DFT results

Calculations on a V_Ti (q = 0) center (site 2 of 3) in Ti5Se8 (C2/m) (26-atom simulation cell) with DFT (PBEsol) yield a mean density of states in a window of roughly ±0.4 eV centred on EF of 0.494 states/eV per atom.
With DFT (PBEsol), we obtain for the (110) surface of CaZrIr2 (P4/mmm) (6.8 Å film) a mean density of states in a window of roughly ±0.2 eV centred on EF of 0.672 states/eV per atom.
With PET-OMAD-S (machine-learned potential), we obtain for MgAl2S2Se2 (P1) an atomic volume of 23 Å^3/atom.
With HSE06 hybrid DFT, we obtain for the (110) surface of Hf3TiIn (Cmcm) (8.1 Å film) a calculated VBM–CBM gap of 0.0 eV.
With r2SCAN+SOC, we obtain for the (110) surface of AuGeP2 (I-42d) (5.9 Å film) a calculated VBM–CBM gap of 0.0 eV.
With HSE06 hybrid DFT, we obtain for an In_Ge center in chalcopyrite zinc germanium arsenide (1-in-10 replacement) a calculated largest energy gap near the Fermi level of 0.959 eV and a calculated gap between the highest occupied and lowest unoccupied levels of 0.000 eV. In experiments on undoped ZnGeAs2 (chalcopyrite, I-42d), the band gap is 1.15 eV (at Γ).
Calculations on a W_Ir (q = 0) center (site 3 of 4) in W2Ir9Pt (P4/mmm) (48-atom simulation cell) with HISS yield a mean density of states in a window of roughly ±0.4 eV centred on EF of 0.414 states/eV per atom.
Calculations on an ordered Mg2Si0.25Sn0.75(111) slab (Pm-3m) (11.5 Å slab) with r2SCAN meta-GGA yield a CBM depth below vacuum of 2.9 eV.
Calculations on a CsPbTlBr6(11-20) slab (P312) (7.5 Å slab) with r2SCAN meta-GGA yield a surface energy of 0.1 J/m².
Calculations on a Se_O center (site 4 of 6) in zirconium tungstate (Pmn21) (1-in-32 replacement) with HSE06 hybrid DFT yield an energy of substitution of 3.0 eV.
With r2SCAN meta-GGA, we obtain for a neutral Se vacancy in Zn6S3Se2Te (C222) (24-atom cell, from the pure elements) a defect formation enthalpy ΔHf of 3.8 eV.
Calculations on KRb3Ge2I8 (Amm2) with DFT (PBEsol) (remark: doubtful: it relaxed to a cell whose proportions differ from the given one's by over 8%) yield a formation energy per atom of -1.2 eV/atom.
With r2SCAN+SOC, we obtain for a Sb_Al center in aluminum (I4/mmm) (1-in-36 replacement) an energy of substitution of 1.3 eV.
With r2SCAN meta-GGA, we obtain for V3Nb2Cr2 (C2/m) an atomic volume of 14 Å^3/atom.
With HSE06 hybrid DFT, we obtain for a (10-10)-oriented film of HfRhAs (film thickness ~11 Å, plane indexed on the ordered lattice) an electron work function of 3.6 eV.
Calculations on Br substituting for Te (next to 2 Cd and 2 Zn) in Cd3Zn2SeTe4 (F222) (1 in 12) with HSE06 hybrid DFT (remark: doubtful: it includes the strain energy of another functional's geometry) yield an energy of substitution of 1.0 eV.